1. rocksalt HfN (#225), O incorporated on the N sublattice, 1 out of 16: r2SCAN DOS near E$_{F}$ (about ±0.4 eV) 0.284 states/eV per atom